Simulation summary

Formula & Space group & Theory & Formation enthalpy [eV atom⁻¹] \\
\hline
Li$_{3}$TlI$_{4}$ & #31 & DFT-PBE & -1.07 \\
CsBiF$_{6}$ (cesium hexafluorobismuthate) & #148 & DFT-r2SCAN & -2.41 \\
KFe$_{2}$S$_{4}$ & #87 & DFT-r2SCAN & -0.72 \\
Mg$_{2}$MnO$_{3}$ & #139 & DFT-r2SCAN & -2.58 \\
CdIn$_{4}$Sb$_{4}$Se & #160 & r²SCAN+rVV10 & -0.29 \\
CuAlF$_{6}$ & #14 & DFT-PBE & -2.41 \\
Li$_{5}$B$_{3}$O$_{4}$F$_{6}$ & #1 & DFT-r2SCAN & -2.87 \\
MnHfN$_{2}$ & #156 & r²SCAN+rVV10 & -1.39 \\